First-principles data

[r2SCAN meta-GGA] N_O in amorphous In-Ga oxide (In:Ga = 1:5), defect charge 0, three N–Ga bonds of 1.84, 1.89 and 1.96 Å (remark: a learned potential made the glass): Bader charge on that N atom = -1.17 e
[r2SCAN meta-GGA] N on O's site in amorphous Ga-Zn oxide (Ga:Zn = 1:5), charge 0, with N bonded to Ga at 1.85 Å, Zn at 1.92 Å, Zn at 1.97 Å (remark: a learned potential made the glass): Bader charge on that N atom = -1.15 e
[r2SCAN meta-GGA] N on O's site in amorphous InGaZnO4, charge 0, with N bonded to Ga at 1.90 Å, Zn at 1.99 Å, In at 2.18 Å (remark: a learned potential made the glass): Bader charge on that N atom = -1.12 e
[r2SCAN meta-GGA] a-InGaZnO (In:Ga:Zn = 1:3:2) with one O atom replaced by N, in the 0 charge state, N bonding to Ga, Ga and Zn at 1.85, 1.87 and 1.96 Å, respectively (remark: a learned potential made the glass): Bader charge on that N atom = -1.19 e